Calculations on Nb2Pt2InAl [Pm] with r²SCAN yield a 5p orbital population per In atom (occupied states) of 2.4, a centre of gravity of the occupied In 5p states with respect to the top of the valence band of -2.59 eV, a 3p orbital population per Al atom (occupied states) of 2.3 and a centre of gravity of the occupied Al 3p states with respect to the top of the valence band of -2.63 eV.

Calculations on TlAgScCl₆ [C2] with r2SCAN+rVV10 yield a 6s orbital population per Tl atom (occupied states) of 1.9, a centre of gravity of the occupied Tl 6s states with respect to the top of the valence band of -2.93 eV, a 6p orbital population per Tl atom (occupied states) of 0.7, a 4d orbital population per Ag atom (occupied states) of 9.5, a centre of gravity of the occupied Ag 4d states with respect to the top of the valence band of -3.11 eV and a 3d orbital population per Sc atom (occupied states) of 1.5.

Calculations on GeO [I4/m] with r2SCAN+rVV10 yield a 4s orbital population per Ge atom (occupied states) of 1.5, a centre of gravity of the occupied Ge 4s states with respect to the top of the valence band of -5.56 eV, a 4p orbital population per Ge atom (occupied states) of 1.4, a centre of gravity of the occupied Ge 4p states with respect to the top of the valence band of -3.79 eV, a 2p orbital population per O atom (occupied states) of 4.9 and a centre of gravity of the occupied O 2p states with respect to the top of the valence band of -5.01 eV.

Calculations on V₃Ni₄Ga₂ [P3̄m1] with r²SCAN yield a 4p orbital population per Ga atom (occupied states) of 2.8 and a Ga 4p-band center vs. E_F (occupied states) of -3.91 eV.

Calculations on Ni2Cu2AuZn2 [C2/m] with r²SCAN yield a 3d orbital population per Ni atom (occupied states) of 9.0, a Ni 3d-band center vs. E_F (occupied states) of -1.37 eV, a 3d orbital population per Cu atom (occupied states) of 9.8, a Cu 3d-band center vs. E_F (occupied states) of -3.13 eV, a 5d orbital population per Au atom (occupied states) of 9.7 and an Au 5d-band center vs. E_F (occupied states) of -5.33 eV.

Calculations on Mg₂ZnS₃ [Cc] with r²SCAN yield a 3d orbital population per Zn atom (occupied states) of 10, a centre of gravity of the occupied Zn 3d states with respect to the top of the valence band of -5.46 eV, a 3p orbital population per S atom (occupied states) of 5.4 and a centre of gravity of the occupied S 3p states with respect to the top of the valence band of -1.66 eV.

Calculations on Cs₂CePa₂Se₆ [C2/m] with r2SCAN+rVV10 yield a 5p orbital population per Cs atom (occupied states) of 6.0, a Cs 5p-band center vs. E_F (occupied states) of -10.22 eV, a 5d orbital population per Ce atom (occupied states) of 1.7, a 4f orbital population per Ce atom (occupied states) of 1.2, a Ce 4f-band center vs. E_F (occupied states) of -0.98 eV and a 6d orbital population per Pa atom (occupied states) of 2.3.

With r2SCAN+U, we obtain for La₂CoMnO₆ [C2/m] a 5d orbital population per La atom (occupied states) of 1.1, a centre of gravity of the occupied La 5d states with respect to the top of the valence band of -3.49 eV, a 4f orbital population per La atom (occupied states) of 0.2, a centre of gravity of the occupied La 4f states with respect to the top of the valence band of -2.58 eV, a 3d orbital population per Co atom (occupied states) of 7.1 and a centre of gravity of the occupied Co 3d states with respect to the top of the valence band of -2.88 eV.